hexagonal W2MoSe6 (P-6m2)
functional: r2SCAN+rVV10
CBM effective mass: 0.74 m0

monoclinic K2Sm2PaSe6 (C2/m)
functional: r2SCAN+rVV10
CBM effective mass: 1.40 m0

monoclinic KCaMnCl5 (C2/c)
functional: r2SCAN+U+rVV10
CBM effective mass: 1.30 m0

orthorhombic Na7O2(PO4) (Ibam)
functional: r2SCAN
CBM effective mass: 0.46 m0

tetragonal FrNa2F3 (I4/mmm)
functional: r2SCAN
CBM effective mass: 0.43 m0

monoclinic potassium metaphosphate (P21/c)
functional: r2SCAN
CBM effective mass: 0.55 m0

tetragonal BaGeN2 (I-42d)
functional: r2SCAN
CBM effective mass: 1.00 m0

Tl2CaSnCl6 (R3)
functional: r2SCAN+rVV10
CBM effective mass: 1.20 m0

monoclinic Pt2RhO6 (C2/m)
functional: r2SCAN+rVV10
CBM effective mass: 3.60 m0

monoclinic Na2Li2P2S6 (C2/m)
functional: r2SCAN
CBM effective mass: 0.54 m0

orthorhombic LaInSe2 (Amm2)
functional: r2SCAN+rVV10
CBM effective mass: 0.64 m0

K3HPo (Pm-3m)
functional: r2SCAN+rVV10
CBM effective mass: 0.50 m0

C16H12N2NiO8S4 (P-1)
functional: r2SCAN+rVV10
CBM effective mass: 6.60 m0

RaHoAgS3 (C2/m)
functional: r2SCAN+rVV10
CBM effective mass: 0.46 m0

Cs4KAg3F12 (I4/mmm)
functional: r2SCAN
CBM effective mass: 1.70 m0

α-iodic acid
functional: r2SCAN+rVV10
CBM effective mass: 1.60 m0

orthorhombic CsCuO2 (Cmcm)
functional: r2SCAN
CBM effective mass: 2.20 m0

FrAuBr3 (I4/mmm)
functional: r2SCAN+rVV10
CBM effective mass: 0.20 m0

monoclinic Li2BaGeSeS3 (Cm)
functional: r2SCAN
CBM effective mass: 0.46 m0

monoclinic Pu2Cl3F2 (C2/m)
functional: r2SCAN
CBM effective mass: 11.00 m0

Ba2GaSbS5 (Cmc21)
functional: r2SCAN+rVV10
CBM effective mass: 0.39 m0

monoclinic Ac(OH)2I (P21/m)
functional: r2SCAN+rVV10
CBM effective mass: 0.57 m0

orthorhombic Sr3FeN3 (Cmcm)
functional: r2SCAN
CBM effective mass: 3.10 m0

C12H36AgBiI12N4 (P-1)
functional: r2SCAN+rVV10
CBM effective mass: 1.80 m0